Computed values

| Formula | System | Method | Remark | ε(+3/+2) above E<sub>V</sub> of bixbyite In<sub>2</sub>O<sub>3</sub> [eV] |
|---|---|---|---|---|
| near-interfacial (V_O + N) defect in the a-Al<sub>2</sub>O<sub>3</sub>/bixbyite In<sub>2</sub>O<sub>3</sub>(001) heterostructure | 7.3 Å from interface 1, on the bixbyite In<sub>2</sub>O<sub>3</sub> side | r2SCAN meta-GGA | one site in one model; includes a wider rearrangement of the stack; the same calculation in HSE06 missed its lab check | 0.32 |